[r2SCAN meta-GGA] the Σ37 (610)[001] symmetric tilt grain boundary in bcc W (remark: this method missed its lab check): GB energy = 2.403 J m⁻², excess volume per unit area = 0.24 Å
[DFT (PBEsol)] Σ57 (227)[1-10] symmetric tilt grain boundary in CsCl-type RhAl (remark: not checked against measurements): GB energy = 1.510 J m⁻²
[r2SCAN meta-GGA] [1-10] asymmetric tilt boundary Σ3(22-1)/(001) in BCC Mo (remark: this method missed its lab check): GB energy = 1.408 J m⁻², excess volume per unit area = 0.15 Å
[r2SCAN meta-GGA] asymmetric 43.2° grain boundary (5 -8 4)/(-10 -2 1) (Σ35) in L12 Al3Li (remark: not checked against measurements): GB energy = 0.62 J m⁻²
[RPBE] the Σ83 (735)[11-2] symmetric tilt grain boundary in rock-salt TiN (remark: not checked against measurements): GB energy = 2.174 J m⁻²
[RPBE] the Σ57 (871)[-111] symmetric tilt grain boundary in bcc Ta (remark: the same calculation in r2SCAN missed its lab check; may depend on the cell's size): GB energy = 0.872 J m⁻²
[r2SCAN meta-GGA] the Σ29 (520)[001] symmetric tilt grain boundary in CsCl-type IrAl (remark: not checked against measurements): GB energy = 1.497 J m⁻², excess volume per unit area = 0.54 Å
[r2SCAN meta-GGA] Σ9 (221)[1-10] symmetric tilt grain boundary in diamond-cubic Si (remark: not checked against measurements): GB energy = 0.226 J m⁻², excess volume per unit area = 0.08 Å
[DFT (PBEsol)] Σ17 (410)[001] symmetric tilt grain boundary in fluorite NiSi2 (remark: not checked against measurements; a lower structure may exist): GB energy = 1.102 J m⁻²
[r2SCAN meta-GGA] asymmetric 48.6° grain boundary (2 -5 0)/(-14 -1 8) (Σ87) in fluorite CoSi2 (remark: not checked against measurements): GB energy = 1.45 J m⁻²
[DFT (PBEsol)] asymmetric 33.6° grain boundary (-2 -13 5)/(-3 -3 2) (Σ33) in fcc Rh (remark: not checked against measurements): GB energy = 1.82 J m⁻²
[DFT (PBEsol)] Σ41 (338)[1-10] symmetric tilt grain boundary in bcc Nb (remark: the same calculation in r2SCAN missed its lab check; may depend on the cell's size): GB energy = 1.031 J m⁻²